Calculations on a surface Ru atom (bonded to 6 Al and 4 Ru, and to 2 C of the adsorbate; 0.2 Å above the adsorbate-free surface's top heavy atom; one of 2 alike) beside reacted Mo(CO)6 (split into C5MoO5 (on Al and Ru) and CO (on Al and Ru)) on bare RuAl(110) (coverage 1.00 per nm²) with PBEsol ΔSCF on r2SCAN+rVV10 geometries (remark: its lab check passed, but had no case like this; other products may be lower) yield a Ru 3d5/2 core-level shift with respect to the substrate line of 0.43 eV.